GGA-PBE predicts that Hg substituting for Li in LiSnCl3 (R3c) (1 in 6) has a mean distance from the doped site to its 6 nearest neighbours of 3.137 Å and a change in volume per atom of 9.717 %.
r²SCAN gives a neutral vacancy on the Zr sublattice in tetragonal HfZr₂TiO₈ (I4̄2m) (vs. pure elements, 24 atoms/cell) a formation energy of 17.58 eV.